{"formula": "O12 P3 Ti1 W1 Zn1", "sg": "R3c, #161", "xc": "r²SCAN+U", "electron mass (along c) [m_e]": 43}
{"formula": "Cl6 In2 Pb1 Tl2", "sg": "C2/m, #12", "xc": "r²SCAN+rVV10", "electron mass (at 16° from a) [m_e]": 0.38, "electron mass (along b) [m_e]": 0.51, "electron mass (at 16° from the normal to the ab plane) [m_e]": 0.57}
{"formula": "Ba3 Se1 Te2", "sg": "P-3m1, #164", "xc": "r²SCAN+rVV10", "electron mass (in the ab plane) [m_e]": 0.39, "electron mass (along c) [m_e]": 0.40}
{"formula": "Ba3 S5 Si1", "sg": "Pnma, #62", "xc": "r²SCAN+rVV10", "electron mass (along c) [m_e]": 0.74, "electron mass (along b) [m_e]": 0.82, "electron mass (along a) [m_e]": 1.2}